Crystal & Case & Theory & Remark & Result \\
\hline
α-cristobalite SiO2(101) with 4.9 NH2 per nm² & etch step (*O)3Si(NH2) + HCl(g) → (*O)2SiCl(NH2) + *OH (HCl breaking the Si-O back bond), 1.63 nm² cell & r2SCAN+rVV10 & this method missed its lab check on barriers; a higher saddle may lie on the way; the surface is metastable, as it has a lower form & transition-state energy relative to the separated reactants 1.06 eV; reverse barrier height 0.33 eV \\
amorphous phase of InGaZnO$_4$ & reaction In-O + NH3 → In-NH2 + H-O of one molecule with one In-O bond, at one 2.19 Å bond picked as typical, with the attacked In bonded to 6 O, and the leaving O to 4 In at angles of 108°, 112° and 139° to the bond & r2SCAN on r2SCAN+rVV10 geometries & barely checked against measurements; a learned potential made the glass; probably about 0.2 eV too low, to judge by coupled cluster on molecules; the search is unsure in glasses with a metal; the attacked bond doesn't fully break & barrier height ΔE‡ relative to the infinitely separated molecule and glass 2.55 eV; ΔE‡ relative to the molecule's lowest minimum beside the bond 1.11 eV \\